Task: estimate the rev-vdW-DF2 result for In adsorbed on free-standing single-layer GaS (remark: not checked against measurements).
Answer: binding energy of the free neutral atom to the sheet (positive if bound) 0.97 eV

Q: What does r2SCAN+rVV10 give for Al_ad on the S-terminated surface of free-standing monolayer MoSSe (Janus 2H) (remark: depends on the cell's size; a carrier spreads over the cell; not checked against measurements)?
A: The binding energy of the free neutral atom to the sheet (positive if bound) is 1.89 eV.

Task: estimate the r2SCAN+rVV10 result for free-standing h-BN monolayer with an Fe adatom (remark: not checked against measurements).
Answer: binding energy of the free neutral atom to the sheet (positive if bound) 0.40 eV

Task: estimate the HSE06 result for free-standing single layer of 1T-PtSe2 with one adsorbed tin atom (remark: depends on the cell's size; not checked against measurements).
Answer: binding energy of the free neutral atom to the sheet (positive if bound) 1.87 eV

Q: What does r2SCAN+rVV10 give for an adatom of Pt on free-standing monolayer 1T-ZrSe2 (remark: not checked against measurements)?
A: The binding energy of the free neutral atom to the sheet (positive if bound) is 5.04 eV.

Task: estimate the r2SCAN+rVV10 result for a single-atom Cl adsorbate on free-standing monolayer 2H-MoS2 at −2% biaxial strain (remark: not checked against measurements).
Answer: binding energy of the free neutral atom to the sheet (positive if bound) 0.85 eV

Task: estimate the rev-vdW-DF2 result for an adatom of Cl on free-standing monolayer ZrNCl (β) (remark: not checked against measurements).
Answer: binding energy of the free neutral atom to the sheet (positive if bound) 0.37 eV